Compound, Symmetry, Functional, Remark, Relative total energy (Cmm2 phase taken as zero) [meV/atom]
MoW, Cmmm, WC, doubtful: it includes the strain energy of another functional's geometry, -2.76